Computed values

polar Pca2₁ orthorhombic ZrO2, polar-phase (001) in-plane lattice, ε_∥ = +3%, this phase in its lowest-energy epitaxial orientation
functional: r²SCAN+rVV10
ECN(Zr): 6.5
mean Zr bond length: 2.155 angstrom
ECN(O): 3.3
mean O bond length: 2.156 angstrom